AgNb₃Se₆ in #36 (element: Ag, temperature: 600, vacancies: 0) was studied in PET-OMat corrected by r2SCAN, by classical dynamics, where its log₁₀ D*_Ag (600 K, perfect crystal, value or upper limit) equals -4.86 log₁₀ of cm²/s and its activation energy for Ag diffusion in the perfect crystal from MD with a DFT-corrected potential equals 0.24 eV.
AgAsO₃ in #34 (element: Ag, temperature: 600, vacancies: 0) was studied in PET-MAD corrected by r2SCAN, by classical dynamics (remark: from simulated cells that differ widely), where its log₁₀ D*_Ag (600 K, perfect crystal, value or upper limit) equals -6.92 log₁₀ of cm²/s, its log σ_ion (or upper bound) for Ag in the ideal lattice from DFT-corrected MLIP MD at T = 600 K equals -1.81 S/cm and its activation energy for Ag diffusion in the perfect crystal from MD with a DFT-corrected potential equals 0.54 eV.